Simulation summary

- Ba5Mg2Sb5F (space group Cmcm): r²SCAN+rVV10 single-crystal elastic constant C11 77.6 GPa, single-crystal elastic constant C12 24.0 GPa, single-crystal elastic constant C13 25.1 GPa, single-crystal elastic constant C22 54.0 GPa, single-crystal elastic constant C23 25.0 GPa, single-crystal elastic constant C33 56.7 GPa
- Eu3Sb5O12 (space group I-43m): DFT-r2SCAN modulus of rigidity (G) 42.7 GPa, Young modulus 105 GPa, Poisson's coefficient ν 0.23, mass per unit volume 6.43 g/cm3, modulus of hydrostatic compression 64.8 GPa, A^U 0.06
- LaIrPO (space group P4/nmm): DFT-r2SCAN R at λ = 450 nm 38 %, R at λ = 550 nm 33 %, R at λ = 633 nm 29 %, R at λ = 650 nm 29 %
- Sc2Ag2Ga3 (space group Cmcm): DFT-r2SCAN L* 78, redness (a*) -1, b* 11, chroma C* 11